Computed values

Within GGA-PBEsol, Ta at the coincidence-site interface formed by Mo(110) and 3C-SiC(111) with Si termination (one solute atom per 0.84 nm², with SiC strained 2.3% and 0.2% to fit a 6:5 surface-cell match at 19.5° rotation) (remark: not checked against measurements; an idealized interface, with no sites tried inside the SiC) is found to have a segregation energy at the most stable site, relative to a substitutional site in bulk Mo (negative = favorable segregation) of -0.07 eV.
An In atom (bonded to 5 O; 3.98 Å from the defect) at an O vacancy holding two H (charge +2; as one H on metal and a hydroxyl; the missing O was bonded to 3 In; nearest metals In at 1.8 Å, In at 2.5 Å, In at 2.7 Å, Zn at 3.3 Å and In at 3.5 Å) in amorphous In-Ga-Zn oxide (In:Ga:Zn = 3:1:1) was studied in r²SCAN (remark: not checked against measurements; a learned potential made the glass; without the cell's charged background, about 0.2 eV higher per unit of positive charge; with the core hole its sign may differ), where its initial-state In 1s core-level binding energy shift relative to the In average in the defect-free film equals -0.11 eV and its ΔE_B(In 1s, initial state) with respect to the same site in the defect-free cell equals 0.07 eV.
the bond scission of adsorbed N2H4 that gives NH2NH* and H* on tungsten (110) was studied in optB88-vdW//rev-vdW-DF2 (remark: the same calculation in rev-vdW-DF2 missed its lab check), where its intrinsic activation energy of the surface step, from the adsorbed reactant equals 0.62 eV and its transition-state level on the energy profile, with the gas-phase reactant as zero equals -1.18 eV.
the gas-phase dissociative ionization e⁻ + guan → CH3CHNC(N(CH3)2)NCH(CH3)2 + CH3⁺ + 2 e⁻ (parent molecule: the neutral radical of the N,N'-diisopropyl-2-dimethylamidoguanidinato ligand) was studied in ωB97M-V//ωB97X-D3(BJ) (remark: not checked against measurements), where its 0 K thermochemical threshold energy equals 10.64 eV.
Within HSE06 ΔSCF on r2SCAN+rVV10 geometries, a C atom (bonded to 3 H and C; C-C 1.52 Å) of intact adsorbed AlMe2(OiPr) on clean amorphous InGaZnO4 surface (coverage = 0.86/nm2) (remark: not checked against measurements; one small patch, and a learned potential made the glass) is found to have a C 1s binding energy shift relative to C bonded to 3 H and C in gas-phase AlMe2(OiPr) of -0.24 eV.
Within transition-state theory on r2SCAN+rVV10, bis(tert-butylimido)bis(dimethylamido)molybdenum adsorbed on hydroxylated m-ZrO2(-111), bridging OH coverage 4.5 nm⁻² (surface cell area 1.33 nm²) (remark: not checked against measurements; includes a rearrangement of the surface) is found to have an Arrhenius desorption activation energy of the intact molecule at 250 °C of 2.09 eV, a log10 of the pre-exponential for desorption of the adsorbed molecule without reaction, in s⁻¹, at 250 °C of 24.5, a decadic logarithm of the molecular desorption rate constant in s⁻¹ at 150 °C of -0.4, a decadic logarithm of the molecular desorption rate constant in s⁻¹ at 250 °C of 4.4, a decadic logarithm of the molecular desorption rate constant in s⁻¹ at 350 °C of 7.6 and a decadic logarithm of the molecular desorption rate constant in s⁻¹ at 450 °C of 9.9.
Within r²SCAN, single-layer GeSe with the SnS-type structure (-4% equibiaxial strain, relaxation seeded with a polar structure) (remark: not checked against measurements) is found to have a calculated bandgap energy of 1.10 eV.
polar orthorhombic (Pca21) Hf0.5Zr0.5O2 with Ti on 6.25% of the cation sites ((001) film at +2% biaxial strain, one quasi-random Hf15Zr15Ti2O64 cell, single domain, axis 1 the long one and 3 along the polarization as counted from fluorite) was studied in GGA-PBEsol (remark: not checked against measurements), where its elastic stiffness constant C44 equals 77 GPa, its elastic stiffness constant C55 equals 56 GPa and its elastic stiffness constant C66 equals 95 GPa.
Within PBEsol on r2SCAN geometries, Co on W's site in W2C (space group P-31m) is found to have an atomic magnetic moment of cobalt of 0.0 Bohr magnetons.
Within r2SCAN on r2SCAN+rVV10 geometries, a surface Mo atom (bonded to H, O and 10 Mo, and to S of the adsorbate; 1.1 Å below the adsorbate-free surface's top heavy atom) beside reacted HexSH (split into C6H13S (on Mo) and H (on Mo)) on Mo(110), with half a layer of O in threefold hollows (2×1) (coverage 0.89 per nm²) (remark: other products may be lower) is found to have a ground-state Bader charge of Mo of 0.66 e and a Bader charge of Mo with the core hole (hole charge included) of 0.19 e.
Within rev-vdW-DF2, the reaction Ru(Me-amd)2(CO)2* → Ru(Me-amd)2(CO)* + CO* on Ru(0001) (Me-amd: N,N'-dimethylacetamidinate) (remark: this method puts whole depositions too far uphill) is found to have a reaction energy E_rxn, non-interacting separate adsorbates of -1.42 eV.
Within GGA-PBEsol, the band of the O-H stretch of weakly hydrogen-bonded OH bonded to two Hf (one mode per cell) at the reacting site after the step O-H* + HfI4 → O-HfI3* + HI on hydroxylated monoclinic HfO2(-111) with terminal and bridging OH densities of 2.3 and 2.3 nm⁻² respectively (1.3 nm² surface cell) (remark: not checked against measurements; the product may have lower forms) is found to have an IR intensity per cell with the field normal to the surface of 0.7 km/mol.
Within ωB97M-V//PBE0-D3(BJ), the gas-phase reaction SiCl3(NH2) → SiCl3 + NH2 (remark: not checked against measurements) is found to have a ΔH_diss(298 K) of the bond of 464.3 kJ/mol, a Gibbs free energy change of the reaction at 298 K and 1 bar of 418 kJ/mol, a Gibbs free energy change of the reaction at 500 K and 1 bar of 386 kJ/mol and a Gibbs free energy change of the reaction at 700 K and 1 bar of 355 kJ/mol.
the gas-phase reaction Al(N(CH3)2)2(Me-amd) → Al(N(CH3)2)(Me-amd) + N(CH3)2 (Me-amd: N,N'-dimethylacetamidinate) was studied in rev-vdW-DF2//PBE0-D3(BJ) (remark: not checked against measurements), where its 298 K enthalpy of reaction equals 366.0 kJ/mol.
Within HSE, oxygen vacancy in amorphous indium–gallium oxide (In:Ga atomic ratio 1:5) (mean value for 15 oxygen sites, each 3-fold coordinated by gallium) (remark: a learned potential made the glass; not checked against measurements; the RPA puts such levels lower in energy) is found to have an E_c − ε(2+/0) of 0.12 eV.
Within HSE06 on r2SCAN+rVV10 geometries, layered hexagonal (held flat) Al0.67Sc0.33N with Ga on 8.33% of the cation sites (clamped to the wurtzite phase's (0001) plane at +2% biaxial strain, one quasi-random Al28Sc16Ga4N48 cell) (remark: not checked against measurements) is found to have a top of the valence band relative to that in the wurtzite film after aligning at the anion sites of 1.03 eV and a CBM relative to the wurtzite film's CBM (anion-aligned) of -0.35 eV.
Within r²SCAN, a threefold-coordinated N with a dangling bond (bonded to three Ga) near the HfO2/GaN(0001) interface (interface 2 (HfO2 on N-polar GaN(000-1)), 1.3 Å into the GaN) (remark: one site in one model; a metastable level in HSE06; the defect moves or rebonds away from this site; the same calculation in HSE06 failed its lab check on Si and SiC) is found to have an energy of the +1/0 transition level relative to the valence-band edge of GaN of 0.75 eV.
gaseous CoCp(PH3) (name: (cyclopentadienyl)(phosphine)cobalt) was studied in r2SCAN-D4//ωB97X-D3(BJ) (remark: not checked against measurements), where its IP_vert equals 6.61 eV, its adiabatic ionization potential equals 6.50 eV, its adiabatic EA equals 0.36 eV and its anion vertical detachment energy equals 0.65 eV.
antifluorite Rh2P was studied in GGA-PBEsol (remark: not checked against measurements), where its S_F, summed over both spins equals 32.1 Å⁻², its average carrier speed at the Fermi level equals 9.00 ×10⁵ m/s and its DOS at E_F equals 0.307 states/(eV atom).
Mg at the C position (MgC) in 4H-SiC (4H crystal, defect of charge +4, Mg shifted off the k-type C site as in a vacancy-interstitial complex, carrier-phonon scattering omitted, orientation-averaged) was studied in PBEsol (partly with r2SCAN force constants) + T-matrix and Boltzmann transport (remark: the same calculation in r2SCAN missed its lab check on dopants that give free carriers; the defect's scattering is probably a little low; from a small supercell, whose images affect the defect strongly; rough, as an atom is too loosely held to be harmonic), where its lattice thermal conductivity at 300 K for a defect concentration of 1 × 10¹⁷ cm⁻³ equals 423 W/(m K), its κ_ph (T = 300 K, n_def = 1 × 10¹⁸ cm⁻³) equals 404 W/(m K), its phonon thermal conductivity at 300 K and a defect density of 1 × 10¹⁹ cm⁻³ equals 311 W/(m K) and its lattice thermal conductivity κ_L (300 K, 1e20 defects/cm³) equals 134 W/(m K).
Within r2SCAN ΔSCF on r2SCAN+rVV10 geometries, an N atom (in N2, which has no bond to the surface; bonded to N; accepting an H bond from O; one of 2 alike) of reacted N2O (split into N2 (with no bond to the surface) and O (on Ti)) on TiN(111) with a mixed O/OH termination (O:OH = 2:1) filling all sites of the next N layer (coverage = 1.08/nm2) (remark: its lab check passed, but had no case like this; an idealized termination; other products may be lower) is found to have an initial-state contribution to the N 1s core-level shift relative to the substrate peak of 2.35 eV.
Within r²SCAN, As at an interstitial site (As_i) in sapphire (Al2O3) (remark: the guest may have taken a host atom's site) is found to have a shortest As–O bond length, q = +5 of 1.76 Å and a shortest As–Al bond length, q = -3 of 2.14 Å.
AsEt3 adsorbed on α-cristobalite SiO2(101) with 4.9 single silanols per nm² (adsorbed as the whole molecule, 0.61 per square nanometre) was studied in rev-vdW-DF2//r2SCAN+rVV10 (remark: the same calculation in r2SCAN+rVV10 missed its lab check), where its E_ad (negative values indicate attraction to the surface) equals -0.65 eV.
Within HSE, Mn on Ga's site in wurtzite GaN (space group P63mc) (in its lowest form at each charge) (remark: not checked against measurements) is found to have a relaxation volume in charge state +1 with the Fermi level at the valence band maximum of -0.2 Å3, a charge-state +1 relaxation volume, Fermi level pinned to the conduction band edge of 5.9 Å3, a strain derivative of the defect formation energy, dE_f/dε, for biaxial tension in the (001) plane, q = +1, E_F at the VBM of -55 meV/%, a rate of change of the formation energy with uniaxial-stress tensile strain along [100], q = +1, Fermi energy at the valence band edge, lowest value over orientations of -36 meV/% and a max ∂E_form/∂ε for [100] uniaxial stress, tension positive, maximum taken over orientations, charge state q = +1, ε_F = VBM of 16 meV/%.